With r2SCAN+U, we obtain for Sr16MnCr7Sb8O48 (I4/m) (species: O2) an energy given off on taking up O2 of 2.78 eV per molecule and a mass that the first step takes up as O2 of 1.8 %.

With r²SCAN, we obtain for GaZr3S3 (P21/m) a density of 4.91 g/cm³, an energy above competing phases of 165 meV/atom, a cohesive energy of 5.55 eV/atom and a states at Fermi level of 0.35 per eV per atom.

With r2SCAN+rVV10, we obtain for TbSb3S6 (P21/m) an energy of formation of -0.85 eV/atom.

Calculations on a (10-11)-oriented surface of TbAl2Si2 (P-3m1) with r²SCAN yield a surface energy of 0.87 J/m2.